crystal, symmetry, case, observed, method, workfunction [eV]
ThGe2(041) surface, Cmmm, -, -, r²SCAN, 3.6
Pt3Zr5(0001) surface, P63/mcm, -, -, r²SCAN, 3.6
MnTiSi2(021) surface, Pbam, -, -, r²SCAN, 4.6
Bi2Pd3S2(001) surface, C2/m, -, -, RPBE, 4.4
InNb5(201) surface, C2/m, -, -, r²SCAN, 3.5
HgAu2Pd8(010) surface, C2/m, -, -, r²SCAN, 5.1
SnRhHo(10-10) surface, P-62m, -, -, r²SCAN, 3.6
HgTh2(312) surface, I4/mcm, -, -, r²SCAN, 3.4
PrB12(331) surface, Fm-3m, -, -, r²SCAN, 3.8
BaGaBi2, I4/mmm, (101) surface, -, r²SCAN+rVV10, 3.9
L12 Rh3Ta(111) surface, -, -, -, GGA-PBEsol, 5.0
AuIrNb6(201) surface, Pm-3, -, -, r²SCAN, 4.1
MgSc2O(10-13) surface, P63/mmc, -, -, r²SCAN, 3.5
Tc2ScPa(211) surface, Fm-3m, -, -, r²SCAN+rVV10, 3.4
ScAl2Si, P4/mmm, (111) surface, -, r²SCAN, 4.2
GaRh4Sc3(0001) surface, R-3m, -, -, r²SCAN, 4.4
PtFe4(310) surface, I4/m, -, -, r²SCAN, 4.8
Hf3P(100) surface, P42/n, -, -, r²SCAN, 3.4
Ti2Si3, Fmmm, (012) surface, -, r²SCAN, 4.3
Sc5SbTe4, I4/m, (310) surface, -, r²SCAN, 3.2
NiZr2As(10-1) surface, P21/m, treated as non-magnetic, -, r²SCAN, 3.1
Bi3Te4(0001) surface, R-3m, -, -, r²SCAN+D4, 4.4
Ni2ThSi2(103) surface, P4/nmm, treated as non-magnetic, -, r²SCAN, 4.0
hcp Hf, P63/mmc, (10-12) surface, "Hf (hcp, P63/mmc): work function 3.9 eV (photoemission)", r²SCAN, 3.6
RhOsSc2(111) surface, Fm-3m, -, -, r²SCAN+rVV10, 3.8
AlB2-type TaB2(10-11) surface, P6/mmm, -, TaB2 (P6/mmm): work function 4.09 eV (298 K), DFT-LDA, 4.8
Pt4KGe2(100) surface, P42/mnm, -, -, r²SCAN+rVV10, 3.2
HfZrZn2, Fm-3m, (110) surface, -, r²SCAN, 4.2
Sn3CuBa2(012) surface, Fmmm, -, -, r²SCAN, 3.4
MoTa4As4(120) surface, I4/m, -, -, GGA-PBEsol, 3.9
Al3Co4Fe(103) surface, P4/mmm, -, -, RPBE, 4.4
SnRh3Mg2(111) surface, Cmmm, -, -, r²SCAN, 4.2